Simulation summary

At the RPBE//rev-vdW-DF2 level, the dissociation of adsorbed CH3NHC into adsorbed CH2NHC and H on Ir(111) (remark: not checked against measurements) shows a reaction energy (each species adsorbed separately) of 0.74 eV.
According to optB88-vdW//rev-vdW-DF2, the surface reaction CCHCH2O(ads) + O(ads) → CCHCHO(ads) + OH(ads) on Co(0001) (remark: not checked against measurements) has a reaction energy (each species adsorbed separately) of 0.07 eV.